First-principles data

compound	symmetry	case	theory	remark	result
amorphous 3:1:1 indium-gallium-zinc oxide	-	O atom (bonded to 2 In and 1 Zn at 1.97 to 2.26 Å), pristine structure from quench run 2	HSE06 on r2SCAN geometries	such values missed their lab check; a learned potential made the glass	quadrupole coupling C_Q of ¹⁷O 3.73 MHz
amorphous SiO2 with 4.1 OH per nm²	-	tetrakis(dimethylamido)hafnium adsorbed on a full inhibitor layer of methanesulfonic acid (bound by MeSO3H + OH* → CH3SO3* + H2O; 3.4 per nm²), 1.45 nm² cell, gas at 10 Pa	transition-state theory on HSE06-D3(BJ)//r2SCAN+rVV10	not checked against measurements; one patch of a glass that a learned potential made; the adsorbed precursor has a lower state, perhaps behind a barrier; the slab has a lower form; with estimated vibrations	log10 of the equilibrium fractional coverage by the intact molecule, ignoring reactions (250 °C) -10.5
gallium arsenide	F-43m	ordered Sc-for-Ga substitution (1 per 8 Ga sites), F-43m Ga7ScAs8 simulation cell, zero net charge	r2SCAN	-	mean lattice constant a (of the host's cell) 5.735 Å; volume change per Sc atom (from the pure host) 12.7 Å³
otherwise H-covered GaN(0001)	-	reaction NH3(g) + C2H5* → NH2* + C2H6(g) (exchange with a surface group; the molecule's H atom bonds to the surface group's C atom, and the rest of the molecule stays on the surface) at a surface Ga atom, H on three top atoms in four, a neighbouring Ga bears H, 1.05 nm² cell	transition-state theory on ωB97M-V//r2SCAN+rVV10	not checked against measurements	log10 of the rate of crossing the barrier in s⁻¹ (from the gas at 1 Torr, per free site, 700 °C) 1.6; log10 of the rate of crossing the barrier in s⁻¹ (from the gas at 1 Torr, per free site, 900 °C) 1.8; log10 of the rate of crossing the barrier in s⁻¹ (from the gas at 1 Torr, per free site, 1100 °C) 1.9; log10 of the rate constant of crossing the barrier in s⁻¹ (from the adsorbed state, 700 °C) 2.6; log10 of the rate constant of crossing the barrier in s⁻¹ (from the adsorbed state, 900 °C) 4.3; log10 of the rate constant of crossing the barrier in s⁻¹ (from the adsorbed state, 1100 °C) 5.5
amorphous 3:1:2 indium-gallium-zinc oxide	-	O atom (bonded to 4 In at 2.18 to 2.32 Å), pristine structure from quench run 2	r2SCAN	such values missed their lab check; a learned potential made the glass	quadrupole coupling C_Q of ¹⁷O -2.31 MHz; field-gradient asymmetry η 0.74
gaseous HfCp2Me⁺	-	singlet, cation of: bis(cyclopentadienyl)(methyl)hafnium	ωB97X-D3(BJ)	-	Hirshfeld charge on the Hf atom 0.74 e; Hirshfeld charge on each cyclopentadienyl ligand 0.21 e; Hirshfeld charge on the methyl ligand -0.16 e
single Hf atom on freestanding 1H-TaS2 monolayer with an S divacancy formed by removing the top and bottom S atoms of one column	-	at its adsorption site	rev-vdW-DF2	the same calculation in r2SCAN+rVV10 missed its lab check	distance from the sheet's mid-plane 2.20 Å
AlN(10-10), with one NH2 on each top Al and one H on each top N, after replacing 6.5 NH2 per nm² by F	-	0.93 nm² supercell	rev-vdW-DF2//r2SCAN+rVV10	-	shift of the vacuum level from the unmodified surface (against the potential deep in the slab) 2.44 eV